Formula  Space group  System  Method  net unpaired spin on all oxygen atoms combined [electrons]  net unpaired spin on all silicon atoms combined [electrons]  net unpaired spin on all zirconium atoms combined [electrons]
alpha-quartz SiO2  P3221  Zr on Si's site next to interstitial O, charge +2, spin 1, about C1 symmetry  PBEsol on HSE06 geometries  1.97  0.03  0.00
monoclinic zirconia  P2_1/c, no. 14  Si_Zr defect, charge state -1, total spin 1/2, approximate point group C1  DD-PBE0 on HSE06 geometries  0.34  0.61  0.05